We ran transition-state theory on rev-vdW-DF2//r²SCAN+rVV10 on the reaction Ru(tmm)(CO)3 → Ru(tmm)(CO)2* + CO* (Ru(tmm)(CO)3 = tricarbonyl(trimethylenemethane)ruthenium) at a full inhibitor layer of aniline (bound by aniline → C6H6N* + ½ H2; 2.6 per nm²), less one molecule per cell, on bare Mo(110) (1.54 nm² cell, gas at 10 Pa) (remark: not checked against measurements; from a constrained structure, not a true saddle; the product can fall back, so it assumes a further step that takes 1 s; with estimated vibrations) and found that its log10 of the site-normalised net rate (s⁻¹) at 150 °C, parallel reactions not considered is -13.2, its log10 of the site-normalised net rate (s⁻¹) at 250 °C, parallel reactions not considered is -10.6 and its log10 of the site-normalised net rate (s⁻¹) at 350 °C, parallel reactions not considered is -8.9.